Computed values

formula, space group, method, bulk modulus K [GPa]
calcium aluminum tantalum oxide Ca2AlTaO6, P4/mmm, SevenNet-l3i5 (machine-learned potential), 176